DFT results

Calculations on HfS3Sr (No. 63) with DFT (r2SCAN) yield an enthalpy of formation of -2.1 eV/atom.
Calculations on GaNi6Zr (No. 123) with MACE-MPA-0 (machine-learned potential) yield a volume per atom of 12 Å³/atom.
With hybrid DFT (HSE06), we obtain for MoSe6V2 (No. 187) a calculated energy band gap of 0.4 eV.
Calculations on CdMg4SeTe4 (Imm2) with SevenNet-l3i5 (machine-learned potential) yield a volume per atom of 33 Å³/atom.
With HSE06+D3(BJ), we obtain for C4H12Br2CuN20 (No. 104) a magnetization M of 0.0 μB/atom.
With DFT (r2SCAN), we obtain for TiCu6Al6 (Immm) a lattice constant a of 4.968 Å, a lattice parameter b of 8.371 Å, a lattice parameter c of 8.448 Å, a crystal density of 5.586 g cm⁻³ and an average nearest-neighbor distance of 2.522 Å.
With hybrid DFT (HSE06), we obtain for BeS4Te2Zn5 (No. 156) a calculated direct band gap of 1.296 eV.
With DFT (LDA), we obtain for Co2Ta (No. 227) (on the lattice of PuCo2) a DOS within ~0.2 eV of EF of 1.603 states/eV per atom, a near-EF spin polarization of -21.84 % and a max. atomic spin moment ms of 0.386 Bohr magnetons.